DFT results

tetragonal Br5 Cl1 Cr1 Cs2 (space group I4mm), under biaxial strain of -2.4% in the (001) plane by PBEsol -> net magnetization 0.2 μ_B/atom